Simulation summary

We ran HISS on a near-interfacial Al atom occupying one Si site in a stack of SiO$_{2}$ on the polar planes of 4H-SiC (1.3 Å into the amorphous SiO2 from interface 2, the C face, (000-1), of 4H-SiC against SiO2, at a site bonded to 1 C + 3 O) (remark: one site in one model; the same calculation in HSE06 missed its lab check) and found that its +1/0 CTL referenced to the 4H-SiC VBM is 0.37 eV and its 0/-1 CTL referenced to the 4H-SiC VBM is 0.67 eV. We ran HISS on the oxygen interstitial (O_i) in the vicinity of the Al$_{2}$O$_{3}$–4H-SiC(0001) interface (0.4 Å into the amorphous Al2O3 from interface 2, the C face, (000-1), of 4H-SiC against Al2O3, bonded to 3 Si at charge +2, bonded to 2 Al + 1 C at charge -2) (remark: one site in one model; a metastable level in HSE06; includes a wider rearrangement of the stack; the defect moves or rebonds away from this site; the same calculation in HSE06 missed its lab check) and found that its 0/-2 CTL referenced to the 4H-SiC VBM is 1.08 eV.